Simulation summary

compound; space group; theory; ordinary refractive index at 589 nm; nc(589 nm)
tetragonal S12A7; I-4, No. 82; r2SCAN shifted to the HSE06 gap; 1.64; 1.66